Calculated properties

According to r2SCAN with independent particles and HSE06's gap, at long wavelengths, Ca4MgO5 (No. 79) (gap: HSE06, wavelength: 589, thickness: 500) has a long-wave refractive index by independent particles of 1.81 and a long-wave birefringence by independent particles of 0.002.
According to r2SCAN+rVV10, ErInO3 (No. 185) has a density-of-states mass of the electrons of 0.37 mₑ, a density-of-states mass of the holes of 7.33 mₑ, an electrons' least distance to the next band, among the states near their edge of 0.96 eV, an electron mass in the lightest direction of 0.38 mₑ, an electron mass in the heaviest direction of 0.40 mₑ and a distance from the electrons' edge to the other spin's of 0.00 eV.
According to r2SCAN+rVV10, MgZr6O12 (No. 148) has a density of 5.72 g/cm³, an energy above competing phases of 67 meV/atom, a cohesive energy of 7.35 eV/atom and a states at Fermi level of 0.20 per eV per atom.
At the HSE06 level, Ba2Zr7O16 (No. 148) shows a magnetic moment of 0.00 μB/atom.